* Ag2CdGeS4 [I-42m]: DFT (PBEsol) atomic volume 22.3 Å³/atom
* Sc2HfRu3Si3 [Amm2]: DFT (PBEsol) incompressibility 185 GPa
* ZrTaFe2 [P4/mmm], on the lattice of ZrTaRu2: DFT (PBEsol) density of electronic states g(E) within roughly 0.2 eV on either side of the Fermi level 0.841 states/eV per atom, avg. Fermi velocity v_F 2.853 10⁵ m/s, spin polarisation near the Fermi level 52.47 %, largest atomic spin magnetic moment 0.916 μB
* rocksalt hafnium mononitride [Fm-3m], applied [110]–[001] shear of +3.6%: DFT (r2SCAN) electrical resistivity at 300 K 15.8 uOhm cm [experiment: unstrained HfN (rock-salt, Fm-3m): resistivity = 33 μΩ cm (bulk, approximate)]
* Ga4AlP3As2 [R3m], +3% biaxial strain in the (10-10) plane: DFT (r2SCAN) unit-cell edge length c 49.44 Å, theoretical density 4.102 g/cc, average distance from each atom to its closest neighbor 2.406 Å, smallest first-neighbour distance of gallium 2.392 Å, first-shell Ga bond distance (max.) 2.510 Å, strain perpendicular to the (10-10) plane -1.570 %
* AlSiCN [P3m1], +3% biaxial strain in the (11-20) plane: PET-OMAD-S+D3(BJ) (machine-learned potential) average κ_L at 300 K 213.2 W/(m·K), κ_lat ⊥ c at 300 K 239.5 W/(m·K), κ_L along the c axis at 300 K 160.7 W/(m·K), average lattice thermal conductivity of the isotopically pure crystal at 300 K 219.3 W/(m·K)
* BaPbTe2 [R3m]: DFT (PBEsol) (remark: without LO-TO splitting) maximum zone-center phonon frequency (no LO-TO splitting) 108 cm⁻¹
* Sc2WN4 [Fddd]: DFT (PBEsol) atomic volume 12.7 Å³/atom
* LiLa2AuO2Se2 [P-4m2]: DFT-LDA formation energy from the elements -2.37 eV/atom
* Al5Zn [P-6m2]: optB86b-vdW density of electronic states g(E) within roughly 0.2 eV on either side of the Fermi level 0.370 states/eV per atom
* potassium cyanide [Pnma]: DFT (PBEsol) atomic volume 38.4 Å³/atom
* Sc3AlAsS3 [Immm]: DFT-LDA formation energy from the elements -1.67 eV/atom
* CoAgTe4 [P2/m], at 1 GPa: r2SCAN+SOC density of electronic states g(E) within roughly 0.2 eV on either side of the Fermi level 0.438 states/eV per atom
* Cu3Ni [Fm-3m], on the lattice of Cu3Al: OFR2 density of electronic states g(E) within roughly 0.2 eV on either side of the Fermi level 0.449 states/eV per atom, avg. Fermi velocity v_F 5.492 10⁵ m/s, largest atomic spin magnetic moment 0.000 μB
* Nb3Ru [Pm-3n]: DFT (r2SCAN) theoretical density 9.281 g/cc, average distance from each atom to its closest neighbor 2.647 Å, lattice parameter along the a axis 5.141 Å, shortest interatomic distance involving Ru 2.874 Å
* Hf2ZrS4Te2 [P3m1]: r2SCAN+rVV10 atomic volume 25.1 Å³/atom
* TaNi [P4/mmm]: DFT (PBEsol) Debye temperature Θ_D from the average sound velocity 285.7 K
* AgNCO [P21/m], biaxial ε_∥ = +1%, (001) plane: DFT-LDA strain energy per atom 0.244 meV/atom, average in-plane stress (tensile positive) 0.297 GPa
* Cd2PtAg [P4/mmm], on the lattice of Mg2PtAg: hybrid DFT (HSE06) (remark: doubtful) avg. Fermi velocity v_F 9.658 10⁵ m/s
* Pb2CdSTe2 [P-3m1]: DFT (r2SCAN) formation energy from the elements -0.52 eV/atom
* CuAlSeS [Cm]: r2SCAN+SOC density of electronic states g(E) within roughly 0.4 eV on either side of the Fermi level 0.098 states/eV per atom
* Ca2As3PN8 [P1]: DFT (r2SCAN) average high-frequency dielectric constant 4.567, isotropically averaged refractive index n(λ → ∞) 2.137
* KAlO2 [Pna21], on the lattice of AgAlO2: MACE-MPA-0 (machine-learned potential) (remark: without LO-TO splitting) maximum zone-center phonon frequency (no LO-TO splitting) 1053 cm⁻¹
* NiCu2Al [P4/mmm]: DFT (r2SCAN) theoretical density 7.602 g/cc, average distance from each atom to its closest neighbor 2.501 Å, lattice parameter along the a axis 3.537 Å, unit-cell edge length c 3.715 Å, mean distance between the nickel site and the 12 closest atoms 2.544 Å